the B2 LaIn(100) surface was studied in DFT (r2SCAN), where its surface energy equals 1.11 J/m2.
Within DFT (r2SCAN), the hexagonal Hf<sub>2</sub>PdPt<sub>5</sub>(11-20) surface in P-62m, No. 189 is found to have a surface energy of 1.95 J/m2.
Within r2SCAN+rVV10, the tetragonal cesium tetrabromopalladate(112) surface in P4<sub>2</sub>/mnm, No. 136 is found to have a surface energy of 0.19 J/m2.
Within r2SCAN+rVV10, the tetragonal CsPt<sub>2</sub>P<sub>2</sub>(102) surface in I4/mmm, No. 139 (remark: perhaps lowered by a distortion) is found to have a surface energy of 0.49 J/m2.
The (221) surface of CsCl-type LaAg in Pm-3m was studied in DFT (r2SCAN), where its surface energy equals 0.91 J/m2.
the Zr<sub>2</sub>InN MAX phase(10-10) surface was studied in r2SCAN+rVV10, where its surface energy equals 2.00 J/m2.
Within r2SCAN+rVV10, the rhombohedral barium monouranate(11-20) surface in R-3m, No. 166 is found to have a surface energy of 0.84 J/m2.
the monoclinic TaReO<sub>6</sub>(110) surface in Cm, No. 8 was studied in r2SCAN+rVV10, where its surface energy equals 1.07 J/m2.
the monoclinic NaPa<sub>9</sub>(001) surface in C2/m, No. 12 was studied in DFT (r2SCAN), where its surface energy equals 0.31 J/m2.
The (100) facet of orthorhombic TaO(AsO<sub>4</sub>) in Pnma, No. 62 was studied in DFT (r2SCAN), where its surface energy equals 1.11 J/m2.
The (110) surface of SnBiAsTe in F-43m was studied in r2SCAN+rVV10, where its surface energy equals 0.50 J/m2.
the trigonal BaGe<sub>2</sub>H(10-11) surface in P3m1, No. 156 was studied in r2SCAN+rVV10, where its surface energy equals 0.54 J/m2.